First-principles data

We ran optB86b-vdW+SOC on tetragonal HfTiPd₆Zn₄ in I4/mmm (remark: doubtful: it includes the strain energy of another functional's geometry) and found that its energy of mixing from TiPd3Zn2 and HfPd3Zn2 in the P4/mmm structure is 1.420 meV/atom.